DFT results

When an O atom (bonded to 3 In and 1 Ga; to 3 In without the defect; 2.74 Å from the defect) at interstitial H (charge -1; as H on metal; nearest metals Ga at 1.8 Å, In at 1.9 Å, Ga at 2.7 Å, Zn at 3.0 Å and In at 3.1 Å) in amorphous-phase InGaZnO4 is calculated with r²SCAN (remark: such values missed their lab check; a learned potential made the glass; usually not the lowest form at this charge; the sign means little, as η is near 1), the quadrupole coupling C_Q of ¹⁷O is 3.46 MHz and the field-gradient asymmetry η is 0.97.